Computed values

GaAs (space group F-43m), in compression along [110], other stresses relaxed by r2SCAN -> stiffness of the softest long-wavelength acoustic wave (at 10% compressive strain) 12.7 GPa, stiffness of the softest long-wavelength acoustic wave (at 14% compressive strain) 1.7 GPa
CaF2 (space group Fm-3m, no. 225), cubic fluorite, shear plane (001), shear direction [100], all other σ_ij = 0 by r2SCAN (remark: past the first instability in r2SCAN) -> stiffness of the softest long-wavelength acoustic wave (at 24.5% shear strain) 5.8 GPa, stiffness of the softest long-wavelength acoustic wave (at 28% shear strain) -0.6 GPa, stiffness of the softest long-wavelength acoustic wave (at 31.5% shear strain) -7.6 GPa, stiffness of the softest long-wavelength acoustic wave (at 35% shear strain) -14.8 GPa
Rh (space group Fm-3m, no. 225), compressed along the [111] axis, cell otherwise free to relax by r2SCAN (remark: run without spin, though a magnetic state lies lower at the highest stress) -> stiffness of the softest long-wavelength acoustic wave (at 8% compressive strain) 86.8 GPa, stiffness of the softest long-wavelength acoustic wave (at 10% compressive strain) 58.9 GPa
CoSi2 (space group Fm-3m, no. 225), fluorite-type structure, under a constant hydrostatic pressure of 8 GPa, in shear on (001) along [110], other stresses relaxed, stress and strain counted from the hydrostatic state by r2SCAN (remark: past the first instability in r2SCAN) -> stiffness of the softest long-wavelength acoustic wave (at 14% shear strain) -3.5 GPa, stiffness of the softest long-wavelength acoustic wave (at 15.8% shear strain) -17.8 GPa, stiffness of the softest long-wavelength acoustic wave (at 21% shear strain) -20.6 GPa, stiffness of the softest long-wavelength acoustic wave (at 35% shear strain) -58.0 GPa
Al (space group Fm-3m, no. 225), biaxial tension, ε_xx = ε_yy, σ_zz = 0, z ⊥ (110) by r2SCAN (remark: past the first instability in r2SCAN) -> stiffness of the softest long-wavelength acoustic wave (at 14% biaxial strain) -0.6 GPa
Si2W (space group I4/mmm, no. 139), C11b structure, uniaxial [001] tension superimposed on a constant hydrostatic tensile stress of 2 GPa, other stress components relaxed, stress and strain relative to the hydrostatic state by r2SCAN -> stiffness of the softest long-wavelength acoustic wave (at 7.5% tensile strain) 127.5 GPa
O2Si (space group P3121, no. 152), alpha-quartz form, [0001] tensile test, cell otherwise relaxed by r2SCAN -> stiffness of the softest long-wavelength acoustic wave (at 30% tensile strain) 25.7 GPa, stiffness of the softest long-wavelength acoustic wave (at 42.5% tensile strain) 12.2 GPa, stiffness of the softest long-wavelength acoustic wave (at 45% tensile strain) 10.3 GPa
Al2O3 (space group R-3c, no. 167), corundum prototype, shear system (01-12)[01-1-1], all other strains free to relax by r2SCAN -> stiffness of the softest long-wavelength acoustic wave (at 24.5% shear strain) 53.0 GPa
AlN (space group P63mc, no. 186), wurtzite, uniaxial tension along [2-1-10], all other stress components relaxed by r2SCAN -> stiffness of the softest long-wavelength acoustic wave (at 15% tensile strain) 46.2 GPa
Si3N4 (space group P63/m), β-Si3N4-type structure, in shear on (10-10) along [-12-10], other stresses relaxed by r2SCAN -> stiffness of the softest long-wavelength acoustic wave (at 26.2% shear strain) 53.4 GPa
SiC (space group P63mc), 4H polytype, in biaxial tension in (0001), equal strains in the plane, free along its normal by r2SCAN -> stiffness of the softest long-wavelength acoustic wave (at 16% biaxial strain) 72.5 GPa
Ir (space group Fm-3m, no. 225), fully relaxed (111)[-1-12] shear deformation by r2SCAN (remark: past the first instability in r2SCAN) -> stiffness of the softest long-wavelength acoustic wave (at 17.5% shear strain) 26.6 GPa
Ta (space group Im-3m, no. 229), tensile axis ∥ [100], all other σ_ij = 0 by r2SCAN -> stiffness of the softest long-wavelength acoustic wave (at 15% tensile strain) 13.2 GPa
NTa (space group P-6m2, no. 187), structure type WC, uniaxial strain ⊥ (0001), laterally clamped by r2SCAN (remark: past the first instability in r2SCAN) -> stiffness of the softest long-wavelength acoustic wave (at 15% tensile strain) 65.7 GPa, stiffness of the softest long-wavelength acoustic wave (at 18% tensile strain) 36.3 GPa, stiffness of the softest long-wavelength acoustic wave (at 27% tensile strain) -35.0 GPa
C (space group Fd-3m, no. 227), fully relaxed (111)[-1-12] shear deformation by r2SCAN -> stiffness of the softest long-wavelength acoustic wave (at 26.2% shear strain) 153.9 GPa
MoSi2 (space group I4/mmm, no. 139), C11b-type, stress-relaxed (110)[1-11] shear, constant hydrostatic P = 8 GPa, stress and strain referenced to the unsheared crystal at P by r2SCAN -> stiffness of the softest long-wavelength acoustic wave (at 21% shear strain) 55.9 GPa